Computed values

amorphous In-Ga-Zn-O (In:Ga:Zn = 2:2:1), O atom (bonded to 2 In and 2 Ga at 1.95 to 2.29 Å), defect-free quenched configuration #7 | r2SCAN with semicore states (remark: such values missed their lab check; a learned potential made the glass) | quadrupole coupling C_Q of ¹⁷O: 3.59 MHz
InGaZnO$_4$ (amorphous, low density, 5.53 g/cm³), O atom (bonded to 2 Ga and 1 Zn; 3.76 Å from the defect) at an O vacancy (charge 0; the missing O was bonded to 1 Ga and 3 Zn; nearest metals Zn at 1.7 Å, Ga at 1.8 Å, Zn at 2.2 Å, Zn at 3.3 Å and Zn at 3.5 Å) | r²SCAN (remark: such values missed their lab check; a learned potential made the glass) | quadrupole coupling C_Q of ¹⁷O: 5.60 MHz | field-gradient asymmetry η: 0.31
amorphous In-Zn oxide (In:Zn = 1:3), O atom (bonded to 2 In and 2 Zn; 2.99 Å from the defect) at an O vacancy holding two H (charge +2; as one H on metal and a hydroxyl; the missing O was bonded to 2 In and 2 Zn; nearest metals Zn at 1.8 Å, Zn at 2.3 Å, In at 2.5 Å, In at 2.6 Å and Zn at 2.8 Å) | HSE06 on r2SCAN geometries (remark: such values missed their lab check; a learned potential made the glass) | quadrupole coupling C_Q of ¹⁷O: -3.06 MHz
amorphous In-Ga-Zn-O (In:Ga:Zn = 2:1:1), O atom (bonded to 4 In; 2.87 Å from the defect) at an O vacancy (charge 0; the missing O was bonded to 3 In and 1 Ga; nearest metals In at 1.8 Å, Ga at 1.9 Å, In at 2.6 Å, In at 3.4 Å and In at 3.6 Å) | r²SCAN (remark: such values missed their lab check; a learned potential made the glass) | quadrupole coupling C_Q of ¹⁷O: 2.65 MHz | field-gradient asymmetry η: 0.61